IrPt₇ (Fm3̄m, No. 225), neutral Ir antisite on the Pt site (next to 2 Ir and 10 Pt), periodic cell with 32 atoms by HISS => density of electronic states g(E) within roughly 0.4 eV on either side of the Fermi level 1.060 states/eV per atom
ordered Ba₀.₅Ca₀.₅Au₅ (Pmmm, No. 47), neutral Au vacancy (site 1 of 5), periodic cell with 24 atoms by DFT (LDA) => density of electronic states g(E) within roughly 0.4 eV on either side of the Fermi level 0.348 states/eV per atom
ZrIn2Ga (P4/mmm) by r2SCAN+D3(BJ)-ATM => density of electronic states g(E) within roughly 0.4 eV on either side of the Fermi level 0.402 states/eV per atom
TaNb₂Mn₃ (P4/mmm, No. 123), neutral Nb antisite on the Ta site, periodic cell with 24 atoms by DFT-PBEsol => density of electronic states g(E) within roughly 0.4 eV on either side of the Fermi level 0.476 states/eV per atom